Formula & Symmetry & System & Method & Maximum host-atom displacement [Å] \\
\hline
akimotoite (MgSiO3) & R-3 & neutral H interstitial, 40-atom cell & LDA & 0.559 \\
LuNbO4 & P2/c & neutral O vacancy (4-fold site), 24-atom cell & r2SCAN & 0.093 \\
NbWSSe$_3$ & #156 & neutral sulfur interstitial, 24-atom supercell & PBE+D3(BJ) & 1.202 \\
YSc2InN4 & Pmm2 & neutral In interstitial, 32-atom cell & PBE & 1.452 \\